DFT results

Task: estimate the PBEsol+SOC result for substitutional Bi on the Mg site (site 1 of 3) in Mg$_3$CdZn$_2$S$_6$ in Cm (1 in every 9 substituted) (remark: doubtful: the moment doesn't fit the electron count, so bands are partly filled on this k-mesh).
Answer: total magnetization of the cell 0.900 μ_B, highest spin moment of any atom 0.270 μ_B and highest atom-resolved orbital moment m$_L$ in absolute value 0.098 μ_B

Task: estimate the r2SCAN+D3(BJ)-ATM result for a neutral Rb vacancy defect in Rb$_2$SnSb$_2$ in Ibam (30-atom simulation cell).
Answer: total magnetization of the cell 0.998 μ_B and highest spin moment of any atom 0.110 μ_B

Task: estimate the r2SCAN meta-GGA result for substitutional Lu on the Bi site in rhombohedral bismuth iron oxide (1 in every 8 substituted).
Answer: total magnetization of the cell 0.000 μ_B and highest spin moment of any atom 3.900 μ_B

Task: estimate the r2SCAN+rVV10 result for Sr substituting for Ba in Ba2ZnReO6 in Fm-3m (1 in 8).
Answer: total magnetization of the cell 4 μ_B and highest spin moment of any atom 0.554 μ_B

Task: estimate the r2SCAN meta-GGA result for substitutional Ge on the Nb site in rhombohedral potassium metaniobate in R3m (1 in every 7 substituted).
Answer: total magnetization of the cell 1 μ_B and highest spin moment of any atom 0.056 μ_B

Task: estimate the r2SCAN+D3(BJ)-ATM result for Au substituting for Zn in Mg2SnZnO4 in Pmm2 (1 in 4).
Answer: total magnetization of the cell 1 μ_B and highest spin moment of any atom 0.124 μ_B

Q: What does rVV10 give for a neutral Cl vacancy defect (1-fold site) in iodine(I) chloride in Cm (32-atom simulation cell)?
A: The total magnetization of the cell is 0.999 μ_B and the highest spin moment of any atom is 0.261 μ_B.

Q: What does r2SCAN meta-GGA give for substitutional Fe on the Mn site in B2 MnPd in Pm$\bar{3}$m (1 in every 16 substituted) (remark: doubtful)?
A: The total magnetization of the cell is 0.682 μ_B.

Task: estimate the r2SCAN+D3(BJ) result for substitutional Te on the I site (site 3 of 4) in HgI$_2$Cl in P1 (1 in every 16 substituted).
Answer: total magnetization of the cell 1 μ_B and highest spin moment of any atom 0.409 μ_B

Q: What does r2SCAN+D4 give for a neutral As antisite on the In site (site 2 of 4) in In$_4$GaAl$_2$As$_7$ in R3m (42-atom simulation cell)?
A: The total magnetization of the cell is 0.000 μ_B and the highest spin moment of any atom is 0.000 μ_B.

Q: What does GGA-PBEsol give for substitutional Ge on the P site in potassium difluorophosphate in Pnma (1 in every 4 substituted)?
A: The total magnetization of the cell is 1 μ_B and the highest spin moment of any atom is 0.421 μ_B.

Q: What does GGA-PBEsol give for substitutional Bi on the S site (5-fold site) in BaLaAgS$_3$ in Cmcm (1 in every 18 substituted)?
A: The total magnetization of the cell is 1 μ_B and the highest spin moment of any atom is 0.275 μ_B.

Task: estimate the rVV10 result for substitutional Sr on the Rb site in RbNbOBr$_4$ in C2 (1 in every 4 substituted).
Answer: total magnetization of the cell 0.999 μ_B and highest spin moment of any atom 0.220 μ_B

Q: What does vdW-DF-C09 give for a neutral Sc antisite on the Zn site (site 1 of 2) in ScZn$_2$BiO$_6$ in R3 (40-atom simulation cell)?
A: The total magnetization of the cell is 0.926 μ_B and the highest spin moment of any atom is 0.152 μ_B.

Task: estimate the r2SCAN meta-GGA result for substitutional Zr on the vanadium site in NbVO$_5$ in Pnma (1 in every 4 substituted) (remark: doubtful).
Answer: total magnetization of the cell 1 μ_B

Task: estimate the r2SCAN meta-GGA result for a neutral Cs self-interstitial in Cs$_2$TaOCl$_5$ in I4mm (36-atom simulation cell) (remark: doubtful).
Answer: total magnetization of the cell 0.039 μ_B and highest spin moment of any atom 0.153 μ_B

Task: estimate the MS1 result for substitutional Mo on the Mg site in dimagnesium silicate in Fd$\bar{3}$m (1 in every 16 substituted).
Answer: total magnetization of the cell 1.999 μ_B and highest spin moment of any atom 1.650 μ_B

Task: estimate the r2SCAN meta-GGA result for a neutral As vacancy defect (site 1 of 6) in Al$_7$As$_6$Sb in R3m (42-atom simulation cell) (remark: doubtful: the moment doesn't fit the electron count, so bands are partly filled on this k-mesh).
Answer: total magnetization of the cell 0.875 μ_B and highest spin moment of any atom 0.067 μ_B

Task: estimate the r2SCAN meta-GGA result for substitutional C on the P site (site 2 of 2) in Al$_7$P$_2$As$_3$Sb$_2$ in R3m (1 in every 8 substituted) (remark: doubtful: the moment doesn't fit the electron count, so bands are partly filled on this k-mesh).
Answer: total magnetization of the cell 0.556 μ_B and highest spin moment of any atom 0.051 μ_B

Task: estimate the AM05 result for the neutral Li interstitial in ordered Zr$_{0.5}$Ti$_{0.5}$Ge$_2$O$_6$ in C2 (36-atom simulation cell).
Answer: total magnetization of the cell 1 μ_B and highest spin moment of any atom 0.706 μ_B

Q: What does GGA-PBEsol give for substitutional B on the O site (4-fold site) in trilead tetraoxide in Pbam (1 in every 16 substituted) (remark: doubtful: it relaxed to a cell whose proportions differ from the given one's by over 8%)?
A: The total magnetization of the cell is 1 μ_B and the highest spin moment of any atom is 0.286 μ_B.

Q: What does HSE06 hybrid DFT give for substitutional Ga on the W site in ordered W$_{0.5}$Mo$_{0.5}$Se$_2$ in P$\bar{6}$m2 (1 in every 4 substituted) (remark: doubtful)?
A: The total magnetization of the cell is 1 μ_B.

Task: estimate the vdW-DF-C09 result for Rh substituting for Ta in M'-YTaO4 in P2/c (1 in 4).
Answer: total magnetization of the cell 2 μ_B and highest spin moment of any atom 0.935 μ_B

Q: What does N12 give for substitutional Ba on the Rb site (next to 2 Br and 4 Cl) in ordered RbCl$_{0.75}$Br$_{0.25}$ in I4/mmm (1 in every 16 substituted) (remark: doubtful)?
A: The total magnetization of the cell is 0.000 μ_B and the highest spin moment of any atom is 0.000 μ_B.

Q: What does DFT-LDA give for substitutional Sb on the Se site (site 1 of 2) in Sn$_3$S$_4$Se$_2$ in P3m1 (1 in every 14 substituted) (remark: doubtful)?
A: The total magnetization of the cell is 0.001 μ_B and the highest spin moment of any atom is 0.000 μ_B.

Q: What does GGA-PBEsol give for a neutral Ti antisite on the La site in LaYTiO$_5$ in P1 (32-atom simulation cell)?
A: The total magnetization of the cell is 1 μ_B and the highest spin moment of any atom is 0.227 μ_B.

Task: estimate the GGA-PBEsol result for a neutral Li vacancy defect in Li$_2$FeAlO$_4$ in Pmn2$_1$ (32-atom simulation cell).
Answer: total magnetization of the cell 19 μ_B and highest spin moment of any atom 3.744 μ_B

Q: What does DFT-LDA give for As substituting for Se (4-fold site) in La2Se3 in P21/m (1 in 24)?
A: The total magnetization of the cell is 1 μ_B and the highest spin moment of any atom is 0.502 μ_B.

Q: What does r2SCAN+rVV10 give for substitutional Mo on the Mg site in ilmenite-type magnesium metagermanate in R$\bar{3}$ (1 in every 8 substituted)?
A: The total magnetization of the cell is 2.074 μ_B.

Q: What does vdW-DF2 give for substitutional Hf on the Zn site in 2H-zinc monosulfide (1 in every 18 substituted) (remark: doubtful: the moment doesn't fit the electron count, so bands are partly filled on this k-mesh)?
A: The total magnetization of the cell is 1.716 μ_B and the highest spin moment of any atom is 0.708 μ_B.

Task: estimate the PBEsol+U result for substitutional Sb on the C site in copper(I) tetracyanoborate in P$\bar{4}$3m (1 in every 16 substituted).
Answer: total magnetization of the cell 1 μ_B and highest spin moment of any atom 0.123 μ_B

Q: What does DFT-LDA give for substitutional As on the Se site in AgIn$_5$S$_4$Se$_4$ in P$\bar{4}$2m (1 in every 8 substituted) (remark: doubtful: the k-mesh, or the interpolation on it, may be too coarse)?
A: The total magnetization of the cell is 0.259 μ_B and the highest spin moment of any atom is 0.094 μ_B.